Calculated properties

At the r²SCAN level, NaMn2PtAs (P4/nmm) shows a largest atomic moment of 3.95 μB, a magnetisation of 0.00 T, a size of the spin polarisation at Fermi level of 0.00 % and a lead of parallel spins over the best other order of -232 meV per magnetic atom.
At the r2SCAN+U level, Cs$_3$Fe$_3$Os$_4$O$_{16}$ (P$\bar{4}$3m) shows a largest atomic moment of 3.59 μB, a magnetisation of 0.07 T and a lead of parallel spins over the best other order of -342 meV per magnetic atom.
According to r2SCAN+U, NaMnOF2 (Cmcm) (remark: the magnetic order is undecided) has a largest atomic moment of 3.32 μB, a magnetisation of 0.78 T and a lead of parallel spins over the best other order of 0.0 meV per magnetic atom.
At the r²SCAN level, Pd$_2$FeGa (I4/mmm) shows a largest atomic moment of 3.27 μB, a magnetisation of 0.00 T, a size of the spin polarisation at Fermi level of 0.00 % and a lead of parallel spins over the best other order of -4.4 meV per magnetic atom.
According to r2SCAN+U, NiSiO$_4$ (P1) has a largest atomic moment of 1.70 μB, a magnetisation of 0.05 T, a size of the spin polarisation at Fermi level of 100 % and a lead of parallel spins over the best other order of -34 meV per magnetic atom.
At the r²SCAN level, MnRuCu$_3$As (Cmcm) shows a largest atomic moment of 3.99 μB, a magnetisation of 0.00 T, a size of the spin polarisation at Fermi level of 0.00 % and a lead of parallel spins over the best other order of -41 meV per magnetic atom.
At the r2SCAN+U level, Cu$_2$Ni$_2$O$_5$ (P$\bar{1}$) shows a largest atomic moment of 1.66 μB, a magnetisation of 0.27 T and a lead of parallel spins over the best other order of -174 meV per magnetic atom.
According to r2SCAN+rVV10, MnPt2AsF3 (P4/nmm) (remark: the magnetic order is undecided) has a largest atomic moment of 3.93 μB, a magnetisation of 0.46 T, a size of the spin polarisation at Fermi level of 16 % and a lead of parallel spins over the best other order of 0.0 meV per magnetic atom.
According to r2SCAN+U+rVV10, Co2Sb2O5 (C2/c) has a largest atomic moment of 2.47 μB, a magnetisation of 0.00 T and a lead of parallel spins over the best other order of -23 meV per magnetic atom.
According to r²SCAN, VPdAu (C2/m) has a largest atomic moment of 1.89 μB, a magnetisation of 0.00 T, a size of the spin polarisation at Fermi level of 0.00 % and a lead of parallel spins over the best other order of -185.4 meV per magnetic atom.
According to r2SCAN+U, Ni$_2$Rh$_2$O$_5$ (P1) has a largest atomic moment of 1.66 μB, a magnetisation of 0.00 T and a lead of parallel spins over the best other order of -81 meV per magnetic atom.
According to r2SCAN+rVV10, CuTiS$_2$ (P2/m) (remark: the magnetic order is undecided) has a largest atomic moment of 0.20 μB, a magnetisation of 0.02 T, a size of the spin polarisation at Fermi level of 12 % and a lead of parallel spins over the best other order of -0.2 meV per magnetic atom.
According to r²SCAN, ZrVZn (P4mm) has a largest atomic moment of 1.62 μB, a magnetisation of 0.00 T and a size of the spin polarisation at Fermi level of 0.00 %.
At the HSE06+D3 level, YBiIrO$_5$ (P$\bar{1}$) shows a largest atomic moment of 0.36 μB and a magnetisation of 0.00 T.
According to HSE, SrCoN (Cmcm) has a largest atomic moment of 1.72 μB and a magnetisation of 0.00 T.
At the r2SCAN+U level, Fe2ScO2F5 (P21/c) shows a largest atomic moment of 3.93 μB, a magnetisation of 0.00 T and a lead of parallel spins over the best other order of -178 meV per magnetic atom.
According to r2SCAN+rVV10, Cu$_3$VS$_3$ (R3c) has a largest atomic moment of 1.76 μB, a magnetisation of 0.20 T, a size of the spin polarisation at Fermi level of 100 % and a lead of parallel spins over the best other order of 22 meV per magnetic atom.
According to r2SCAN+rVV10, FeIn2SiSe6 (P1) has a largest atomic moment of 3.40 μB, a magnetisation of 0.00 T and a lead of parallel spins over the best other order of -25 meV per magnetic atom.
According to r2SCAN+rVV10, Ni2HfZrS6 (Fdd2) has a largest atomic moment of 1.36 μB, a magnetisation of 0.00 T and a lead of parallel spins over the best other order of -132 meV per magnetic atom.
According to r2SCAN+U+rVV10, FeRhO$_2$(SO$_4$) (P1) has a largest atomic moment of 3.95 μB, a magnetisation of 0.00 T and a lead of parallel spins over the best other order of -27 meV per magnetic atom.
According to r²SCAN, Mn$_2$Ir$_4$Al$_3$ (I4/mmm) has a largest atomic moment of 3.76 μB, a magnetisation of 0.00 T, a size of the spin polarisation at Fermi level of 0.00 % and a lead of parallel spins over the best other order of -379.7 meV per magnetic atom.
At the r²SCAN level, LiPbNdIrO$_6$ (P2$_1$) (remark: 4f moments left out) shows a largest atomic moment of 0.96 μB, a magnetisation of 0.00 T and a lead of parallel spins over the best other order of -157 meV per magnetic atom.
At the r²SCAN level, Fe$_2$BP (P2$_1$) shows a largest atomic moment of 1.72 μB, a magnetisation of 0.00 T, a size of the spin polarisation at Fermi level of 0.00 % and a lead of parallel spins over the best other order of -8 meV per magnetic atom.
At the r2SCAN+rVV10 level, CoGaSb2 (Cm) shows a largest atomic moment of 1.11 μB, a magnetisation of 0.00 T, a size of the spin polarisation at Fermi level of 0.00 % and a lead of parallel spins over the best other order of -9 meV per magnetic atom.